* Ba3Lu4O9 (space group R3), electrons: r2SCAN + spin-orbit coupling peak τ-scaled power factor σS²/τ at room temperature under the constraint abs(S) ≥ 100 μV K⁻¹ 4.1 ×10¹⁰ W/(m K² s)
* Sc3GaO6 (space group Cmc21), holes: HSE06 + spin-orbit coupling peak relaxation-time-normalized power factor at room temperature 8.9 ×10¹⁰ W/(m K² s), peak relaxation-time-normalized power factor at 600 K 28 ×10¹⁰ W/(m K² s), peak relaxation-time-normalized power factor at 900 K 39 ×10¹⁰ W/(m K² s)